Computed values

Task: estimate the r²SCAN result for B at the coherent interface of Rh(111) with Ru(0001) (substituting for Rh 2.5 Å from the interface plane, one solute atom per 0.75 nm², matched at 1:1 surface cells, rotated by 0°, Ru strained by -0.6% and -0.6%) (remark: not checked against measurements; an idealized interface, with no sites tried inside the Ru; the solute relaxes over 1 Å off that site).
Answer: impurity segregation energy, bulk Rh interstitial site as zero (negative = exothermic segregation) 1.25 eV

Q: What does GGA-PBEsol give for O at the coincidence interface of Rh(111) with Ti-terminated TiN(111) (one solute atom per 1.00 nm², matched at 16:13 surface cells, rotated by 13.9°, TiN strained by -0.4% and -0.4%) (remark: not checked against measurements; an idealized interface, with no sites tried inside the TiN)?
A: The min E_seg vs. interstitial solute in bulk Rh (E_seg < 0: segregation favored) is -2.91 eV.

Q: What does RPBE give for H impurity at the Σ5 (310)[001] symmetric tilt grain boundary in face-centered cubic Rh (0.91 nm² per solute atom) (remark: the same calculation in r2SCAN missed its lab check)?
A: The min E_seg vs. interstitial solute in bulk Rh (E_seg < 0: segregation favored) is -0.30 eV.

Task: estimate the r²SCAN result for oxygen segregated at the Rh(111)∥N-terminated wz-AlN(000-1) coincidence interface (solute coverage 1 atom per 0.75 nm², 4:3 coincidence cell, 30° rotation, AlN strained -0.1% and -0.1%) (remark: not checked against measurements; an idealized interface, with no sites tried inside the AlN).
Answer: min E_seg vs. interstitial solute in bulk Rh (E_seg < 0: segregation favored) -1.32 eV

Q: What does r²SCAN give for B at the coincidence interface of Rh(111) with β-Si3N4(0001) (one solute atom per 1.56 nm², matched at 25:3 surface cells, rotated by 30°, Si3N4 strained by 2% and 2%) (remark: not checked against measurements; an idealized interface, with no sites tried inside the Si3N4)?
A: The min E_seg vs. interstitial solute in bulk Rh (E_seg < 0: segregation favored) is -0.88 eV.

Task: estimate the RPBE result for H at the coincidence interface of Rh(111) with N-terminated WC-type TaN(0001) (one solute atom per 1.00 nm², matched at 16:13 surface cells, rotated by 13.9°, TaN strained by 1.5% and 1.5%) (remark: not checked against measurements; an idealized interface, with no sites tried inside the TaN).
Answer: min E_seg vs. interstitial solute in bulk Rh (E_seg < 0: segregation favored) -0.25 eV

Q: What does GGA-PBEsol give for hydrogen at the coincidence-lattice interface of rhodium (111) with the oxygen-terminated (0001) face of α-quartz SiO2 (solute coverage 1 atom per 0.81 nm², 13:4 coincidence cell, 13.9° rotation, SiO2 strained -1.5% and -1.5%) (remark: not checked against measurements; an idealized interface, with no sites tried inside the SiO2)?
A: The min E_seg vs. interstitial solute in bulk Rh (E_seg < 0: segregation favored) is -1.04 eV.

Task: estimate the GGA-PBEsol result for O at the coincidence interface of Rh(111) with cubic (3C) SiC(111) terminated by Si (solute coverage 1 atom per 0.75 nm², 4:3 coincidence cell, 30° rotation, SiC strained 0.7% and 0.7%) (remark: not checked against measurements; an idealized interface, with no sites tried inside the SiC).
Answer: min E_seg vs. interstitial solute in bulk Rh (E_seg < 0: segregation favored) -1.74 eV